Calculated properties

Within DFT (r2SCAN), Ge at the Ru(0001)/Ta-terminated WC-type TaN(0001) coincidence interface (substituting on the most open Ru site, one solute atom per 1.01 nm², matched at 16:13 surface cells, rotated by 13.9°, TaN strained by 2.2% and 2.2%) (remark: not checked against measurements; an idealized interface, with no sites tried inside the TaN) is found to have an impurity segregation energy with respect to the substitutional position in bulk Ru (negative = attractive) of -0.49 eV.
Within DFT (r2SCAN), Zr at the (11-22)[1-100] symmetric tilt grain boundary in hcp Ru (substituting on the most open Ru site, one solute atom per 0.95 nm²) (remark: this method missed its lab check) is found to have an impurity segregation energy with respect to the substitutional position in bulk Ru (negative = attractive) of -0.58 eV.